formula, space group, theory, result
Chevrel phase NaMo6S8, -, DFT-PBEsol, "lowest Drude plasma frequency in any crystal direction 1.77 eV; maximum directional plasma frequency ωp,max 1.99 eV; rms group velocity of electrons at the Fermi energy 2.27 10⁵ m/s; ρλ 34.1 10⁻¹⁶ Ω m²; ρλ along the best axis 30.3 10⁻¹⁶ Ω m²; resistivity × electron MFP, worst axis 36.5 10⁻¹⁶ Ω m²"
AgSeS, Pmn2_1, DFT-r2SCAN, "lowest Drude plasma frequency in any crystal direction 4.22 eV; maximum directional plasma frequency ωp,max 4.91 eV; rms group velocity of electrons at the Fermi energy 6.32 10⁵ m/s; ρλ 15.3 10⁻¹⁶ Ω m²; ρλ along the best axis 13.3 10⁻¹⁶ Ω m²; resistivity × electron MFP, worst axis 17.3 10⁻¹⁶ Ω m²"
NiBi2Se, R-3m, DFT-PBEsol, "lowest Drude plasma frequency in any crystal direction 1.95 eV; maximum directional plasma frequency ωp,max 3.86 eV; rms group velocity of electrons at the Fermi energy 5.10 10⁵ m/s; ρλ 23.9 10⁻¹⁶ Ω m²; ρλ along the best axis 18.5 10⁻¹⁶ Ω m²; resistivity × electron MFP, worst axis 56.8 10⁻¹⁶ Ω m²"
Sr4GaGe3, Pmm2, DFT-r2SCAN, "lowest Drude plasma frequency in any crystal direction 0.49 eV; maximum directional plasma frequency ωp,max 2.95 eV; rms group velocity of electrons at the Fermi energy 4.62 10⁵ m/s; ρλ 49.7 10⁻¹⁶ Ω m²; ρλ along the best axis 28.4 10⁻¹⁶ Ω m²; resistivity × electron MFP, worst axis 795.9 10⁻¹⁶ Ω m²"
Rh4Cd3Sn, Im-3m, DFT-r2SCAN, "lowest Drude plasma frequency in any crystal direction 4.60 eV; maximum directional plasma frequency ωp,max 4.60 eV; rms group velocity of electrons at the Fermi energy 5.78 10⁵ m/s; ρλ 14.8 10⁻¹⁶ Ω m²; ρλ along the best axis 14.8 10⁻¹⁶ Ω m²; resistivity × electron MFP, worst axis 14.8 10⁻¹⁶ Ω m²"
Hf2Ni, I4/mcm, DFT-r2SCAN, "lowest Drude plasma frequency in any crystal direction 1.87 eV; maximum directional plasma frequency ωp,max 2.29 eV; rms group velocity of electrons at the Fermi energy 2.22 10⁵ m/s; ρλ 29.4 10⁻¹⁶ Ω m²; ρλ along the best axis 24.0 10⁻¹⁶ Ω m²; resistivity × electron MFP, worst axis 33.2 10⁻¹⁶ Ω m²"
NaLi2PtH3, P4/mmm, DFT-PBEsol, "lowest Drude plasma frequency in any crystal direction 0.34 eV; maximum directional plasma frequency ωp,max 4.15 eV; rms group velocity of electrons at the Fermi energy 7.86 10⁵ m/s; ρλ 35.8 10⁻¹⁶ Ω m²; ρλ along the best axis 24.0 10⁻¹⁶ Ω m²; spin polarization of the current (negative for minority spin) 0.0 %"
LiCu2Si, Fm-3m, DFT-PBE, "lowest Drude plasma frequency in any crystal direction 7.58 eV; maximum directional plasma frequency ωp,max 7.58 eV; rms group velocity of electrons at the Fermi energy 10.64 10⁵ m/s; ρλ 9.2 10⁻¹⁶ Ω m²; ρλ along the best axis 9.2 10⁻¹⁶ Ω m²; resistivity × electron MFP, worst axis 9.2 10⁻¹⁶ Ω m²"
CsCd13, Fm-3c, DFT-r2SCAN, "lowest Drude plasma frequency in any crystal direction 3.07 eV; maximum directional plasma frequency ωp,max 3.07 eV; rms group velocity of electrons at the Fermi energy 6.89 10⁵ m/s; ρλ 38.1 10⁻¹⁶ Ω m²; ρλ along the best axis 38.1 10⁻¹⁶ Ω m²; resistivity × electron MFP, worst axis 38.1 10⁻¹⁶ Ω m²"
LiMgIr2, Fm-3m, DFT-PBE, "lowest Drude plasma frequency in any crystal direction 8.09 eV; maximum directional plasma frequency ωp,max 8.09 eV; rms group velocity of electrons at the Fermi energy 5.92 10⁵ m/s; ρλ 5.1 10⁻¹⁶ Ω m²; ρλ along the best axis 5.1 10⁻¹⁶ Ω m²; resistivity × electron MFP, worst axis 5.1 10⁻¹⁶ Ω m²"
Sc2HfSe4, Cmmm, r2SCAN+rVV10, "lowest Drude plasma frequency in any crystal direction 3.56 eV; maximum directional plasma frequency ωp,max 4.34 eV; rms group velocity of electrons at the Fermi energy 5.36 10⁵ m/s; ρλ 18.0 10⁻¹⁶ Ω m²; ρλ along the best axis 15.2 10⁻¹⁶ Ω m²; resistivity × electron MFP, worst axis 21.8 10⁻¹⁶ Ω m²"
CaPd2Si2, I4/mmm, DFT-r2SCAN, "lowest Drude plasma frequency in any crystal direction 5.17 eV; maximum directional plasma frequency ωp,max 5.54 eV; rms group velocity of electrons at the Fermi energy 6.07 10⁵ m/s; ρλ 11.2 10⁻¹⁶ Ω m²; ρλ along the best axis 11.0 10⁻¹⁶ Ω m²; resistivity × electron MFP, worst axis 11.6 10⁻¹⁶ Ω m²"
SrIn3, Pm-3m, DFT-r2SCAN, "lowest Drude plasma frequency in any crystal direction 6.90 eV; maximum directional plasma frequency ωp,max 6.90 eV; rms group velocity of electrons at the Fermi energy 10.44 10⁵ m/s; ρλ 11.0 10⁻¹⁶ Ω m²; ρλ along the best axis 11.0 10⁻¹⁶ Ω m²; resistivity × electron MFP, worst axis 11.0 10⁻¹⁶ Ω m²"
ZrNiGeSi2, Cmmm, DFT-PBE, "lowest Drude plasma frequency in any crystal direction 1.87 eV; maximum directional plasma frequency ωp,max 3.20 eV; rms group velocity of electrons at the Fermi energy 4.79 10⁵ m/s; ρλ 32.4 10⁻¹⁶ Ω m²; ρλ along the best axis 26.0 10⁻¹⁶ Ω m²; resistivity × electron MFP, worst axis 63.0 10⁻¹⁶ Ω m²"
YGe2, P6/mmm, DFT-PBE, "lowest Drude plasma frequency in any crystal direction 5.10 eV; maximum directional plasma frequency ωp,max 6.14 eV; rms group velocity of electrons at the Fermi energy 7.86 10⁵ m/s; ρλ 12.1 10⁻¹⁶ Ω m²; ρλ along the best axis 11.1 10⁻¹⁶ Ω m²; resistivity × electron MFP, worst axis 14.7 10⁻¹⁶ Ω m²"
KSr2Ni3N3, Pmmm, DFT-r2SCAN, "lowest Drude plasma frequency in any crystal direction 0.65 eV; maximum directional plasma frequency ωp,max 7.77 eV; rms group velocity of electrons at the Fermi energy 6.25 10⁵ m/s; ρλ 14.8 10⁻¹⁶ Ω m²; ρλ along the best axis 5.1 10⁻¹⁶ Ω m²; resistivity × electron MFP, worst axis 715.3 10⁻¹⁶ Ω m²"